Within rVV10, O-site N (3-fold site) in monoclinic LiH3O2 (C2/m) (1 in every 16 substituted) is found to have a computed maximum bandgap in the neighbourhood of the Fermi energy of 4.023 eV and a computed electronic gap between occupied and empty levels of 0.132 eV.